Calculated properties

Pd2V2C (space group R-3m, #166) by rMS-RPBEl → formation energy per atom -0.41 eV atom⁻¹
Pb2HgS3 (space group C2/m) by SevenNet-l3i5 (machine-learned potential) → formation energy per atom -0.36 eV atom⁻¹
Sn2VTa (space group Imm2, #44) by WC (remark: doubtful: it includes the strain energy of another functional's geometry) → formation energy per atom 0.03 eV atom⁻¹
AlCdZnNaSe3S (space group P1, #1) by DFT-LDA → formation energy per atom -0.84 eV atom⁻¹
lithium hafnium chloride (Li2HfCl6) (space group R-3, #148) by mBEEF (remark: doubtful: it includes the strain energy of another functional's geometry) → formation energy per atom -2.09 eV atom⁻¹
NbW2 (space group Cmmm, #65) by HSE (remark: doubtful: it includes the strain energy of another functional's geometry) → formation energy per atom -0.05 eV atom⁻¹
Ge7Si (space group R3m, #160) by PET-OMat-S (machine-learned potential) → formation energy per atom 0.01 eV atom⁻¹
MgHg3Se2Te2 (space group Cmm2) by PET-OMAD-S (machine-learned potential) → formation energy per atom -0.36 eV atom⁻¹
CuPtTa (space group P-6m2, #187) by r²SCAN → formation energy per atom -0.41 eV atom⁻¹
TaGaSeCl4 (space group C2) by DFT-LDA (remark: doubtful: it includes the strain energy of another functional's geometry) → formation energy per atom -1.12 eV atom⁻¹
InAgPtPd (space group I4/mmm, #139) by r²SCAN+SOC → formation energy per atom -0.33 eV atom⁻¹
BiCrO4 (space group C2/c, #15) by HSE (remark: doubtful: it relaxed to a cell whose proportions differ from the given one's by over 8%) → formation energy per atom -1.42 eV atom⁻¹